Simulation summary

K3Tm2BiSe6 in C2/m | r2SCAN+rVV10 | shortest Tm–Se bond length: 2.84 Å | shortest Bi–Se bond length: 2.94 Å | shortest K–Se bond length: 3.21 Å
NiTiTeO6 in P-31c, no. 163 | r2SCAN+U | shortest Te–O bond length: 1.93 Å | shortest Ti–O bond length: 1.97 Å | shortest Ni–O bond length: 2.14 Å
Ce2CrRhP2O2 in P-4m2, no. 115 | r²SCAN | shortest Ce–O bond length: 2.33 Å | shortest Cr–P bond length: 2.36 Å | shortest Rh–P bond length: 2.36 Å
Sc6SbO12 in R-3, no. 148 | r²SCAN | shortest Sb–O bond length: 1.98 Å | shortest Sc–O bond length: 2.05 Å
Sr2YPd4Ge3 in P-4m2, no. 115 | r²SCAN | shortest Pd–Ge bond length: 2.50 Å | shortest Y–Pd bond length: 2.80 Å | shortest Sr–Ge bond length: 3.33 Å
V2O3(OH)3 in P-1 | r2SCAN+U | shortest O–H bond length: 0.97 Å | shortest V–O bond length: 1.63 Å
LaFeRuGe2 in I-4m2 | r²SCAN | shortest Fe–Ge bond length: 2.46 Å | shortest Ru–Ge bond length: 2.46 Å | shortest La–Ge bond length: 3.21 Å
SrPt5Si3 in Cmcm, no. 63 | r²SCAN | shortest Pt–Si bond length: 2.28 Å | shortest Sr–Si bond length: 3.37 Å
AuV2O6 in Ibam, no. 72 | r2SCAN+U | shortest V–O bond length: 1.67 Å | shortest Au–O bond length: 2.09 Å
La3CoGa in C2/m, no. 12 | r²SCAN | shortest La–Co bond length: 2.34 Å | smallest gallium–gallium separation d_min: 2.59 Å | shortest La–Ga bond length: 3.20 Å
V5MoSi2 in P-4m2 | r²SCAN | smallest vanadium–vanadium separation d_min: 2.33 Å | shortest V–Mo bond length: 2.36 Å | shortest V–Si bond length: 2.62 Å
Y2NiAuGa4 in Amm2, no. 38 | r²SCAN | smallest gallium–gallium separation d_min: 2.47 Å | shortest Ni–Ga bond length: 2.53 Å | shortest Au–Ga bond length: 2.67 Å | shortest Y–Ni bond length: 2.89 Å | shortest Y–Au bond length: 2.93 Å
VAl in Cmmm, no. 65 | r²SCAN | shortest V–Al bond length: 2.67 Å
CsTlPuCl6 in Cc | r2SCAN+U | shortest Pu–Cl bond length: 2.59 Å | shortest Tl–Cl bond length: 3.20 Å | shortest Cs–Cl bond length: 3.58 Å
Ag2AlAsSe4 in I-4 | r2SCAN+rVV10 | shortest Al–Se bond length: 2.39 Å | shortest As–Se bond length: 2.60 Å | shortest Ag–Se bond length: 2.63 Å
SrCu2Zn3 in P6/mmm, no. 191 | r²SCAN | shortest Cu–Zn bond length: 2.57 Å | shortest Sr–Cu bond length: 3.11 Å
K3Tl3SrI8 in R-3m, no. 166 | r2SCAN+rVV10 | shortest Sr–I bond length: 3.29 Å | shortest K–I bond length: 3.48 Å | shortest Tl–I bond length: 3.49 Å
Cu3Ir4O12 in Im-3, no. 204 | r²SCAN | shortest Cu–O bond length: 1.88 Å | shortest Ir–O bond length: 1.98 Å
HfPd5 in Cmmm, no. 65 | r²SCAN | shortest Hf–Pd bond length: 2.77 Å | smallest palladium–palladium separation d_min: 2.77 Å
Sc6SbSe4 in Cmcm, no. 63 | r²SCAN | shortest Sc–Se bond length: 2.60 Å | shortest Sc–Sb bond length: 2.89 Å
MnCo5Zn6 in Immm, no. 71 | r²SCAN | smallest cobalt–cobalt separation d_min: 2.49 Å | shortest Co–Zn bond length: 2.49 Å | shortest Mn–Zn bond length: 2.58 Å
Sr3Mg4Ge4 in Immm, no. 71 | r²SCAN | smallest germanium–germanium separation d_min: 2.66 Å | shortest Mg–Ge bond length: 2.79 Å | shortest Sr–Ge bond length: 3.23 Å
Y3Rh7As4 in C2/m, no. 12 | r²SCAN | shortest Rh–As bond length: 2.45 Å | shortest Y–As bond length: 2.88 Å | shortest Y–Rh bond length: 2.91 Å
Sc4CoAg in F-43m, no. 216 | r²SCAN | shortest Sc–Co bond length: 2.55 Å | smallest silver–silver separation d_min: 2.90 Å | shortest Sc–Ag bond length: 2.95 Å